DFT results

BaS, (110) surface slab, about 11 Å thick, with Sr for the outermost Ba; DFT (PBEsol); E_vac − E_CBM 2.54 eV
GeSi3C3Sn (P3m1), N substituting for C (next to 4 Si), 8.33% N; DFT (r2SCAN); DOS near EF (about ±0.4 eV) 0.143 states/eV per atom
Ni2Co3Si10 (C2/m, #12); DFT (PBE); cell volume per atom 13.0 Å3/atom
ordered Cd1.5Zn0.5MnO3 (Cm, #8); DFT (PBE) (remark: doubtful); DOS near EF (about ±0.4 eV) 0.172 states/eV per atom; DOS spin polarization near EF 69.48 %